First-principles data

r2SCAN with the coupling to phonons gives Hf$_4$ZrC$_4$ (space group C2/m, #12) an electronic specific heat coefficient γ calculated with r2SCAN of 6.23 mJ/(mol K²).
DFT (r2SCAN) predicts that ZnScGaO$_4$ (space group R3m, #160) has a r2SCAN Boltzmann-transport lattice thermal conductivity κ$_l$ along the best-conducting direction at room temperature of 16.94 W/mK.
r2SCAN, for the best-conducting or the mean polarisation gives TiW (space group Cmmm, #65) (remark: above a zero of ε1 at 2.31 eV that is too damped to count) an energy of the first plasmon for the polarisation of highest conductivity or averaged over polarisations of 10.36 eV.
r2SCAN+rVV10 predicts that monoclinic Ag2CdGeSeS3 (space group Cm) has a bulk modulus of 58 GPa.
DFT (r2SCAN) gives Ni15Zn4Sb (space group P4/mmm) (remark: the magnetic order is undecided) a highest magnetic moment on any atom of 0.59 μB, a spontaneous magnetization of 0.00 T, an absolute spin polarisation at the Fermi level of 0.00 % and an E(lowest non-FM order) − E(FM) of -1 meV per magnetic atom.
r2SCANh, of the electrons alone, at long wavelengths predicts that Ta3O7F (space group Cmm2) has an optical anisotropy Δn of 0.332 and a real part of the refractive index of 2.168.
hybrid DFT (HSE06) predicts that KSi$_6$O$_2$N$_7$ (space group Cm, #8) has a calculated energy band gap of 5.63 eV.
HSE06+D3 predicts that Ba$_2$SeO$_5$ (space group Pnma, #62) has a formation energy of -2.05 eV per atom.
DFT (r2SCAN) gives BiInTe$_2$(10$\bar{1}$7) surface (space group R$\bar{3}$m, #166) a surface energy per unit area of 0.23 J/m2.
r2SCAN+U gives CaV$_2$(AsO$_4$)$_2$F$_2$ (space group C2, #5) a r2SCAN+U BTE phonon MFP at 50% thermal conductivity accumulation at room temperature of 13.6 nm and a four-phonon scattering fraction for heat-carrying modes at room temperature from the Boltzmann transport equation with r2SCAN+U of 15.1 %.
hybrid DFT (HSE06) gives Ag$_2$ZnSiSe$_4$ (space group I$\bar{4}$, #82) a calculated minimum vertical gap between the valence and conduction bands of 1.98 eV and a calculated electronic band gap E$_g$ with SOC included of 1.92 eV.
DFT (r2SCAN) predicts that MAB phase Mn$_2$AlB$_2$ (space group Cmmm, #65) has a formation energy of -0.40 eV per atom.
hybrid DFT (HSE06) gives KLaSi(CN$_2$)$_4$ (space group P2$_1$2$_1$2, #18) a calculated minimum vertical gap between the valence and conduction bands of 5.35 eV.
DFT (r2SCAN) predicts that YAgIn2 (space group I4/mmm) has a total magnetic moment per atom of 0.00 μ_B/atom.
DFT (r2SCAN) gives K2Zn3SiAs4 (space group C222) a r2SCAN Boltzmann-transport lattice thermal conductivity κ$_l$ along the best-conducting direction at room temperature of 1.78 W/mK.
DFT (r2SCAN) predicts that La$_2$NiOsO$_6$ (space group R$\bar{3}$, #148) has a mass density of 8.43 g/cm^3, a decomposition energy ΔE$_d$ (compound minus competing phases) of 57 meV per atom and an atomisation energy per atom of 6.22 eV per atom.